formula	space group	theory	remark	energy of mixing from LiCuIn2Te4 and LiCuIn2Se4 in the I-42m structure [meV/atom]
orthorhombic CuIn2LiSe2Te2	Fmm2	SCAN	doubtful: it includes the strain energy of another functional's geometry	15.91